{"compound": "monoclinic ZrO2", "space_group": "P21/c", "system": "Pd on Zr's site, net spin 0 μB at charge 0 and 1 μB at charge -1", "method": "r2SCAN", "remark": "such energies were too low in their lab check", "vertical PL energy, conduction band electron captured by the defect at q = 0 [eV]": 1.30, "vertical photoionization energy for electron emission from charge state -1 [eV]": 3.40}
{"compound": "A-type La2O3", "system": "La-site C, spin state with total moment 1 μB for defect charge -2 and 2 μB for defect charge -3, metastable form of the defect at charge -2", "method": "r2SCAN", "remark": "one charge is never the lowest (negative U); the same atoms are lower as another defect; the host also self-traps holes; such energies were too low in their lab check", "vertical optical emission energy, defect to valence band, charge -3 before capture [eV]": 1.57, "vertical photoionisation energy for hole release from charge state -2 [eV]": 3.84}
{"compound": "ordered Hf0.5Zr0.5O2", "space_group": "Pc, No. 7", "system": "Hf-site Rh, spin-polarized, total moment 0 μB at charge state -1 and 1 μB at charge state -2", "method": "HSE06", "remark": "the host also self-traps holes; such energies were too low in their lab check", "vertical optical emission energy, defect to valence band, charge -2 before capture [eV]": 2.18, "vertical photoionisation energy for hole release from charge state -1 [eV]": 5.09}
{"compound": "β-Si3N4", "system": "Si on the N site next to Si-site Al, nitrogen site having 3 silicon neighbours, mean distance 1.73 Å, excess of spin-up over spin-down worth 0 μB at charge +2 and 1 μB at charge +1", "method": "HSE06", "remark": "it has rearranged away from the named sites; one charge is never the lowest (negative U); such energies were too low in their lab check", "vertical PL energy, conduction band electron captured by the defect at q = +2 [eV]": 2.36, "vertical photoionization energy for electron emission from charge state +1 [eV]": 5.62, "vertical optical emission energy, defect to valence band, charge +1 before capture [eV]": 0.14, "vertical photoionisation energy for hole release from charge state +2 [eV]": 3.41}
{"compound": "cubic In2O3", "system": "In-site Re, In site type: 6 × O at mean 2.18 Å, spin polarization 2 μB at q = +2 and 3 μB at q = +1, metastable minimum used for q = +2", "method": "HISS", "remark": "the host also self-traps holes; such values missed their lab check", "vertical optical emission energy, defect to valence band, charge +1 before capture [eV]": 1.08, "vertical photoionisation energy for hole release from charge state +2 [eV]": 3.18}
{"compound": "θ-Al2O3", "space_group": "C2/m", "system": "vacancy of O, on the O site with 3 Al neighbours at a mean 1.79 Å, net spin 1 μB at charge +1 and 0 μB at charge 0, in a metastable form at charge +1", "method": "DD-r2SCAN", "remark": "one charge is never the lowest (negative U); such values missed their lab check", "vertical PL energy, conduction band electron captured by the defect at q = +1 [eV]": 2.99, "vertical photoionization energy for electron emission from charge state 0 [eV]": 6.23, "vertical optical emission energy, defect to valence band, charge 0 before capture [eV]": 2.42, "vertical photoionisation energy for hole release from charge state +1 [eV]": 5.66}
{"compound": "4H-SiC", "space_group": "P6_3mc, No. 186", "system": "Si-site vacancy next to Si-site Ti, h and k Si sites, moment 2 μB for q = 0 and 3 μB for q = -1, metastable structure for q = 0", "method": "DD-r2SCAN", "remark": "the same atoms are lower as another defect; may be a broken-symmetry spin state; the spin is unsure; the pair isn't bound at some charges; such values missed their lab check", "vertical PL energy, conduction band electron captured by the defect at q = 0 [eV]": 2.05, "vertical photoionization energy for electron emission from charge state -1 [eV]": 2.57, "vertical optical emission energy, defect to valence band, charge -1 before capture [eV]": 0.94, "vertical photoionisation energy for hole release from charge state 0 [eV]": 1.45}
{"compound": "h-BN", "space_group": "P6_3/mmc, No. 194", "system": "N-site vacancy, spin-polarized, total moment 0 μB at charge state +1 and 1 μB at charge state 0", "method": "r2SCAN", "remark": "such energies were too low in their lab check", "vertical PL energy, conduction band electron captured by the defect at q = +1 [eV]": 1.48, "vertical photoionization energy for electron emission from charge state 0 [eV]": 2.92, "vertical optical emission energy, defect to valence band, charge 0 before capture [eV]": 1.87, "vertical photoionisation energy for hole release from charge state +1 [eV]": 3.30}